{"formula": "ordered Si0.5Ge0.5", "sg": "R-3m", "xc": "revPBE", "mean electron mass [m_e]": 0.21}
{"formula": "ordered InSe0.75S0.25", "sg": "P3m1", "xc": "r2SCAN+rVV10", "mean electron mass [m_e]": 0.12}